[PET-OMat-S (machine-learned potential)] CaLaPdGa [F-43m, No. 216]: longitudinal speed of sound in a polycrystal = 3.414 km/s, transverse speed of sound in a polycrystal = 1.464 km/s, elastic Debye temperature = 169.0 K
[GW (G₀W₀@r²SCAN)] CaPbF6 [Fm-3m]: theoretical smallest direct gap = 7.500 eV
[RPA@r²SCAN] Ti2NiAl3 [R-3m]: formation energy = -0.48 eV/atom
[HISS] LaCd2SnGe [I4mm, No. 107]: density of states within about 0.2 eV of the Fermi level = 0.272 states/eV per atom
[DFT-HSE06] Cu2Ga2SSe3 [C2, No. 5]: theoretical band gap = 1.57 eV [lab value: CuGaS0.5Se1.5 (alloy, I-42d): optical gap = 1.67 eV (absorption)]
[WC] Ag6TeO6 (silver orthotellurate) [R-3, No. 148] (remark: doubtful: it includes the strain energy of another functional's geometry): formation energy = -0.32 eV/atom
[DFT-r2SCAN] Sc2S [P4/nmm, No. 129]: lattice constant a = 3.662 Å, lattice constant c = 9.174 Å, density = 3.292 g/cm³, mean distance to the nearest neighbour = 2.546 Å, shortest distance from Sc to its first shell of neighbours = 2.535 Å, longest distance from Sc to its first shell of neighbours = 2.596 Å
[BEEF-vdW] SrIrZn2 [Cm, No. 8]: volume = 23.0 Å³/atom